First-principles data

triclinic Mo2Ca5N7 (P-1, No. 2) was studied in r2SCAN, where its elastic constant (C11) equals 165 GPa, its elastic constant (C12) equals 48.1 GPa, its elastic constant (C13) equals 55.8 GPa, its elastic constant (C22) equals 153 GPa, its elastic constant (C23) equals 56.3 GPa and its elastic constant (C33) equals 143 GPa.
Within r2SCAN, Ga5P3Se2S (Pmm2) is found to have an elastic constant (C11) of 135 GPa, an elastic constant (C12) of 15.0 GPa, an elastic constant (C13) of 38.8 GPa, an elastic constant (C22) of 136 GPa, an elastic constant (C23) of 38.8 GPa and an elastic constant (C33) of 93.3 GPa.